formula	functional	remark	result
gas-phase reaction [BH2(NEt2)]2 → 2 BH2(NEt2)	CCSD(T)//PBE0-D3(BJ)	not checked against measurements	heat of dissociation at 298 K 87.8 kJ mol⁻¹
the gas-phase reaction [ZnMeEt]2 → 2 ZnMeEt	CCSD(T)//PBE0-D3(BJ)	not checked against measurements; the dimer is a loose pair	heat of dissociation at 298 K 25.4 kJ mol⁻¹
gas-phase reaction [SiF2]2 → 2 SiF2	ωB97M-V//PBE0-D3(BJ)	not checked against measurements	heat of dissociation at 298 K -5.7 kJ mol⁻¹; reaction free energy at 298 K and 1 bar -50 kJ mol⁻¹; reaction free energy at 500 K and 1 bar -81 kJ mol⁻¹; reaction free energy at 700 K and 1 bar -112 kJ mol⁻¹
gas-phase reaction Zr2Cl8 → 2 ZrCl4	optB88-vdW//PBE0-D3(BJ)	not checked against measurements	298 K dissociation enthalpy 33.1 kJ mol⁻¹
gas-phase reaction [ZnMe(SMe)]2 → 2 ZnMe(SMe)	ωB97M(2)//PBE0-D3(BJ)	not checked against measurements	heat of dissociation at 298 K 103.7 kJ mol⁻¹
the gas-phase reaction [Ag(NMe2)]2 → 2 Ag(NMe2)	r²SCAN-D4//PBE0-D3(BJ)	not checked against measurements	heat of dissociation at 298 K 181.9 kJ mol⁻¹
gas-phase reaction [GaH2(NEtMe)]2 → 2 GaH2(NEtMe)	ωB97M(2)//PBE0-D3(BJ)	not checked against measurements	heat of dissociation at 298 K 193.9 kJ mol⁻¹
gas-phase reaction [Mg(OSiMe3)2]2 → 2 Mg(OSiMe3)2	r²SCAN-D4//PBE0-D3(BJ)	not checked against measurements	heat of dissociation at 298 K 279.5 kJ mol⁻¹